Computed values

At the r²SCAN level, AlNi (space group Pm-3m) (in shear on (123) along [-1-11], other stresses relaxed) shows a deformation energy (21% strain in shear) of 57.1 meV per atom, a deformation energy (24.5% strain in shear) of 73.6 meV per atom, a deformation energy (28% strain in shear) of 91.3 meV per atom, a deformation energy (29.8% strain in shear) of 100.7 meV per atom, a deformation energy (31.5% strain in shear) of 110.5 meV per atom and a deformation energy (35% strain in shear) of 130.7 meV per atom.
According to r²SCAN, Si (space group Fd-3m) (in tension along [111], other stresses relaxed) has an elastic strain energy per atom under a tensile strain of 1% of 1.2 meV per atom, an elastic strain energy per atom under a tensile strain of 2.5% of 7.4 meV per atom, an elastic strain energy per atom under a tensile strain of 5% of 28.8 meV per atom, an elastic strain energy per atom under a tensile strain of 7.5% of 62.8 meV per atom, an elastic strain energy per atom under a tensile strain of 10% of 107.7 meV per atom and an elastic strain energy per atom under a tensile strain of 12.5% of 161.4 meV per atom.
At the r²SCAN level, Cu (space group Fm-3m) (in shear on (001) along [100], other stresses relaxed) shows a deformation energy (1.4% strain in shear) of 0.7 meV per atom, a deformation energy (3.5% strain in shear) of 3.9 meV per atom, a deformation energy (7% strain in shear) of 15.0 meV per atom, a deformation energy (8.8% strain in shear) of 22.3 meV per atom, a deformation energy (10.5% strain in shear) of 30.2 meV per atom and a deformation energy (11.2% strain in shear) of 33.4 meV per atom.
According to r²SCAN, O2Si (space group P3_121) (α-quartz structure, in shear on (11-20) along [0001], other stresses relaxed) (remark: the indices depend on the axes' setting, which may be turned 180° about c from the usual one) has a deformation energy (1.4% strain in shear) of 0.4 meV per atom, a deformation energy (3.5% strain in shear) of 2.5 meV per atom, a deformation energy (7% strain in shear) of 9.6 meV per atom, a deformation energy (8.8% strain in shear) of 14.8 meV per atom, a deformation energy (9.6% strain in shear) of 17.7 meV per atom and a deformation energy (10.1% strain in shear) of 19.1 meV per atom.
At the r²SCAN level, LiO3Ta (space group R3c) (LiNbO3-type structure, in compression along [2-1-10], other stresses relaxed) shows a strain energy at 0.8% compressive strain of 0.5 meV per atom, a strain energy at 2% compressive strain of 3.1 meV per atom, a strain energy at 4% compressive strain of 12.0 meV per atom, a strain energy at 6% compressive strain of 26.8 meV per atom, a strain energy at 8% compressive strain of 47.4 meV per atom and a strain energy at 10% compressive strain of 73.4 meV per atom.
At the r²SCAN level, NTi (space group Fm-3m) (in shear on (110) along [001], other stresses relaxed) (remark: past the first instability in r2SCAN) shows a deformation energy (31.5% strain in shear) of 548.1 meV per atom, a deformation energy (35% strain in shear) of 680.1 meV per atom, a deformation energy (38.5% strain in shear) of 830.0 meV per atom, a deformation energy (42% strain in shear) of 993.5 meV per atom and a deformation energy (45.5% strain in shear) of 1143.0 meV per atom.
At the r²SCAN level, La2O3 (space group P-3m1) (A-type structure, in tension along [0001], other stresses relaxed) shows an elastic strain energy per atom under a tensile strain of 15% of 96.8 meV per atom, an elastic strain energy per atom under a tensile strain of 16.2% of 110.3 meV per atom and an elastic strain energy per atom under a tensile strain of 17.5% of 123.5 meV per atom.
According to r²SCAN, HfO2 (space group P2_1/c) (baddeleyite structure, axes a < b < c, β = 100°, in compression along [010], other stresses relaxed) (remark: past the first instability in r2SCAN) has a strain energy at 10% compressive strain of 100.3 meV per atom.
At the r²SCAN level, AsGa (space group F-43m) (in compression along [110], other stresses relaxed) shows a strain energy at 0.8% compressive strain of 0.6 meV per atom, a strain energy at 2% compressive strain of 3.6 meV per atom, a strain energy at 4% compressive strain of 15.0 meV per atom, a strain energy at 6% compressive strain of 35.3 meV per atom, a strain energy at 8% compressive strain of 65.3 meV per atom and a strain energy at 10% compressive strain of 106.3 meV per atom.
At the r²SCAN level, ordered Sn-for-C substitution (1 per 16 C sites) in C (space group Fd-3m) (neutral C15Sn cell of symmetry F-43m, in tension along [111], other stresses relaxed) shows an elastic strain energy per atom under a tensile strain of 6.2% of 30.9 meV per atom and an elastic strain energy per atom under a tensile strain of 7.5% of 38.2 meV per atom.
At the r²SCAN level, Ir (space group Fm-3m) (in tension along [221], other stresses relaxed) shows an elastic strain energy per atom under a tensile strain of 1% of 2.8 meV per atom, an elastic strain energy per atom under a tensile strain of 2.5% of 16.5 meV per atom and an elastic strain energy per atom under a tensile strain of 5% of 60.2 meV per atom.
According to r²SCAN, ordered Sc-for-Al substitution (1 per 2 Al sites) in AlN (space group P6_3mc) (wurtzite structure, neutral AlScN2 cell of symmetry P3m1, Sc fills whole (0001) planes, in shear on (10-10) along [-12-10], other stresses relaxed) has a deformation energy (1.4% strain in shear) of 0.6 meV per atom, a deformation energy (3.5% strain in shear) of 3.7 meV per atom, a deformation energy (7% strain in shear) of 14.4 meV per atom, a deformation energy (10.5% strain in shear) of 30.8 meV per atom, a deformation energy (14% strain in shear) of 51.3 meV per atom and a deformation energy (16.5% strain in shear) of 66.8 meV per atom.
At the r²SCAN level, Al (space group Fm-3m) (in hydrostatic tension) shows a deformation energy at mean linear strain ε_m = 0.8% of 2.6 meV per atom, a deformation energy at mean linear strain ε_m = 2% of 15.6 meV per atom, a deformation energy at mean linear strain ε_m = 4% of 57.8 meV per atom, a deformation energy at mean linear strain ε_m = 6% of 121.0 meV per atom, a deformation energy at mean linear strain ε_m = 8% of 200.2 meV per atom and a deformation energy at mean linear strain ε_m = 10% of 290.8 meV per atom.
According to r²SCAN, InP (space group F-43m) (in compression along [100], other stresses relaxed) has a strain energy at 12% compressive strain of 59.5 meV per atom, a strain energy at 14% compressive strain of 78.6 meV per atom, a strain energy at 16% compressive strain of 99.6 meV per atom, a strain energy at 18% compressive strain of 122.4 meV per atom, a strain energy at 20% compressive strain of 146.8 meV per atom and a strain energy at 22% compressive strain of 172.7 meV per atom.
According to r²SCAN, Ta (space group Im-3m) (in hydrostatic tension) has a deformation energy at mean linear strain ε_m = 0.8% of 6.4 meV per atom, a deformation energy at mean linear strain ε_m = 2% of 38.9 meV per atom, a deformation energy at mean linear strain ε_m = 4% of 148.2 meV per atom and a deformation energy at mean linear strain ε_m = 6% of 317.0 meV per atom.
According to r²SCAN, Mo (space group Im-3m) (in tension along [221], other stresses relaxed) has an elastic strain energy per atom under a tensile strain of 1% of 1.3 meV per atom, an elastic strain energy per atom under a tensile strain of 2.5% of 8.1 meV per atom, an elastic strain energy per atom under a tensile strain of 5% of 31.1 meV per atom, an elastic strain energy per atom under a tensile strain of 7.5% of 66.1 meV per atom, an elastic strain energy per atom under a tensile strain of 10% of 110.6 meV per atom and an elastic strain energy per atom under a tensile strain of 12.5% of 161.5 meV per atom.
According to r²SCAN, CSi (space group P6_3mc) (4H polytype, in uniaxial strain normal to (0001), lateral lattice held) has an elastic strain energy per atom under a tensile strain of 16.5% of 347.5 meV per atom and an elastic strain energy per atom under a tensile strain of 18% of 391.9 meV per atom.
According to r²SCAN, ZnO (space group P63mc) (wurtzite structure, in tension along [10-10], other stresses relaxed) has an elastic strain energy per atom under a tensile strain of 13.8% of 85.3 meV per atom, an elastic strain energy per atom under a tensile strain of 14.5% of 94.0 meV per atom and an elastic strain energy per atom under a tensile strain of 15% of 99.9 meV per atom.
At the r²SCAN level, AlRu (space group Pm-3m) (in shear on (112) along [-1-11], other stresses relaxed) shows a deformation energy (1.4% strain in shear) of 0.8 meV per atom, a deformation energy (3.5% strain in shear) of 5.1 meV per atom, a deformation energy (7% strain in shear) of 20.2 meV per atom, a deformation energy (10.5% strain in shear) of 44.6 meV per atom, a deformation energy (14% strain in shear) of 77.7 meV per atom and a deformation energy (17.5% strain in shear) of 118.2 meV per atom.
According to r²SCAN, MoSi2 (space group I4/mmm) (C11b structure, in shear on (011) along [100], other stresses relaxed) (remark: past the first instability in r2SCAN) has a deformation energy (17.5% strain in shear) of 235.5 meV per atom, a deformation energy (19.2% strain in shear) of 275.5 meV per atom and a deformation energy (21% strain in shear) of 313.1 meV per atom.
According to r²SCAN, Si2Ti (space group Fddd) (C54 structure, axes b < a < c, in shear on (001) along [100], other stresses relaxed) has a deformation energy (21% strain in shear) of 154.1 meV per atom, a deformation energy (24.5% strain in shear) of 203.4 meV per atom, a deformation energy (26.2% strain in shear) of 227.8 meV per atom and a deformation energy (28% strain in shear) of 250.5 meV per atom.
According to r²SCAN, GaN (space group P6_3mc) (wurtzite structure, in compression along [2-1-10], other stresses relaxed) has a strain energy at 12% compressive strain of 190.5 meV per atom and a strain energy at 14% compressive strain of 269.2 meV per atom.
According to GGA-PBEsol, Fe (space group Im-3m) (in shear on (112) along [-1-11], other stresses relaxed) has a deformation energy (19% strain in shear) of 75.6 meV per atom, a deformation energy (21% strain in shear) of 87.6 meV per atom and a deformation energy (24.5% strain in shear) of 107.3 meV per atom.
According to r²SCAN, CaF2 (space group Fm-3m) (fluorite-type structure, in shear on (001) along [110], other stresses relaxed) (remark: past the first instability in r2SCAN) has a deformation energy (21% strain in shear) of 58.4 meV per atom, a deformation energy (24.5% strain in shear) of 75.8 meV per atom, a deformation energy (26.1% strain in shear) of 83.8 meV per atom, a deformation energy (28% strain in shear) of 93.4 meV per atom and a deformation energy (31.5% strain in shear) of 109.9 meV per atom.
At the r²SCAN level, NTa (space group P-6m2) (WC-type structure, in tension along [10-11], other stresses relaxed) shows an elastic strain energy per atom under a tensile strain of 12.5% of 212.1 meV per atom, an elastic strain energy per atom under a tensile strain of 13.8% of 242.5 meV per atom and an elastic strain energy per atom under a tensile strain of 15% of 272.0 meV per atom.
According to r²SCAN, W (space group Im-3m) (in tension along [221], other stresses relaxed) has an elastic strain energy per atom under a tensile strain of 1% of 2.0 meV per atom, an elastic strain energy per atom under a tensile strain of 2.5% of 11.9 meV per atom, an elastic strain energy per atom under a tensile strain of 5% of 43.9 meV per atom, an elastic strain energy per atom under a tensile strain of 7.5% of 92.1 meV per atom, an elastic strain energy per atom under a tensile strain of 10% of 151.9 meV per atom and an elastic strain energy per atom under a tensile strain of 12.5% of 220.3 meV per atom.
At the r²SCAN level, Ga2O3 (space group C2/m) (β-gallia-type structure, axes b < c < a, β = 104°, in biaxial tension in (100), equal strains in the plane, free along its normal) shows an energy relative to the unstrained crystal at 0.8% in-plane biaxial strain of 1.0 meV per atom, an energy relative to the unstrained crystal at 2% in-plane biaxial strain of 6.4 meV per atom, an energy relative to the unstrained crystal at 4% in-plane biaxial strain of 24.7 meV per atom and an energy relative to the unstrained crystal at 6% in-plane biaxial strain of 53.5 meV per atom.
At the r²SCAN level, Si3N4 (space group P63/m) (β-Si3N4-type structure, in compression along [2-1-10], other stresses relaxed) (remark: the structure may change to another form before the highest stress) shows a strain energy at 25.5% compressive strain of 591.2 meV per atom.
According to r²SCAN, MgO (space group Fm-3m) (in shear on (111) along [11-2], other stresses relaxed) (remark: past the first instability in r2SCAN) has a deformation energy (21% strain in shear) of 153.7 meV per atom, a deformation energy (24.5% strain in shear) of 203.5 meV per atom, a deformation energy (28% strain in shear) of 257.6 meV per atom, a deformation energy (31.5% strain in shear) of 314.3 meV per atom, a deformation energy (35% strain in shear) of 373.5 meV per atom and a deformation energy (38.5% strain in shear) of 433.3 meV per atom.
At the r²SCAN level, Ge (space group Fd-3m) (in uniaxial strain normal to (111), lateral lattice held) shows an elastic strain energy per atom under a tensile strain of 1.2% of 1.7 meV per atom, an elastic strain energy per atom under a tensile strain of 3% of 10.0 meV per atom, an elastic strain energy per atom under a tensile strain of 6% of 37.2 meV per atom, an elastic strain energy per atom under a tensile strain of 9% of 78.3 meV per atom, an elastic strain energy per atom under a tensile strain of 12% of 129.8 meV per atom and an elastic strain energy per atom under a tensile strain of 15% of 188.1 meV per atom.
According to r²SCAN, LiNbO3 (space group R3c) (LiNbO3-type structure, in uniaxial strain normal to (11-20), lateral lattice held) has an elastic strain energy per atom under a tensile strain of 12% of 59.7 meV per atom.
At the r²SCAN level, CoSi2 (space group Fm-3m) (fluorite-type structure, in tension along [100], other stresses relaxed) (remark: run without spin, though a magnetic state lies lower at the highest stress; past the first instability in r2SCAN) shows an elastic strain energy per atom under a tensile strain of 15% of 90.7 meV per atom, an elastic strain energy per atom under a tensile strain of 17.5% of 119.3 meV per atom, an elastic strain energy per atom under a tensile strain of 20% of 151.2 meV per atom, an elastic strain energy per atom under a tensile strain of 22.5% of 187.3 meV per atom, an elastic strain energy per atom under a tensile strain of 25% of 227.9 meV per atom and an elastic strain energy per atom under a tensile strain of 27.5% of 272.7 meV per atom.